Computed values

At the DFT-r2SCAN level, Pd2SnTe (space group P-6m2) shows a reflectance (450 nm) of 53 %, a reflectance (550 nm) of 56 %, a reflectance (633 nm) of 63 % and a reflectance (650 nm) of 63 %.
According to DFT-r2SCAN, Zr4SnC2P (space group P-6m2) has a reflectance (450 nm) of 43 %, a reflectance (550 nm) of 52 %, a reflectance (633 nm) of 56 % and a reflectance (650 nm) of 57 %.
At the DFT-r2SCAN level, ThBe13 (space group Fm-3c) shows a reflectance (450 nm) of 48 %, a reflectance (550 nm) of 48 %, a reflectance (633 nm) of 47 % and a reflectance (650 nm) of 48 %.
At the DFT-r2SCAN level, Sc2PtAs (space group Amm2) shows a reflectance (450 nm) of 54 %, a reflectance (550 nm) of 47 %, a reflectance (633 nm) of 44 % and a reflectance (650 nm) of 43 %.
At the DFT-r2SCAN level, Pt2SnSe3 (space group P-3m1) shows a reflectance (450 nm) of 49 %, a reflectance (550 nm) of 48 %, a reflectance (633 nm) of 50 % and a reflectance (650 nm) of 49 %.
At the DFT-r2SCAN level, ε-Ag3Sn (space group Pmmn) shows a reflectance (450 nm) of 69 %, a reflectance (550 nm) of 66 %, a reflectance (633 nm) of 62 % and a reflectance (650 nm) of 61 %.
At the r2SCAN+rVV10 level, Au4GaBi5 (space group C2/m) shows a reflectance (450 nm) of 67 %, a reflectance (550 nm) of 71 %, a reflectance (633 nm) of 73 % and a reflectance (650 nm) of 73 %.
At the DFT-r2SCAN level, ordered Mg0.5Zn0.5TiPd2 (space group R-3m) shows a reflectance (450 nm) of 41 %, a reflectance (550 nm) of 46 %, a reflectance (633 nm) of 54 % and a reflectance (650 nm) of 54 %.